r2SCAN+rVV10 predicts that a 2D sheet of LaH₂I in R-3m, No. 166 (N = 2 layers) has a cleaving energy of 0.22 J/m².
rev-vdW-DF2 gives a 2D sheet of niobium trisulfide-I (1 ML) a cleaving energy of 0.32 J/m².
rVV10 gives a sheet of PdNb2S2Se4 in C2/m (2 layers) a cleaving energy of 0.48 J/m².
r2SCAN+D3(BJ) predicts that a 2D sheet of CuTeSeCl in P2₁/c, No. 14 (N = 3 layers) has a cleaving energy of 0.39 J/m².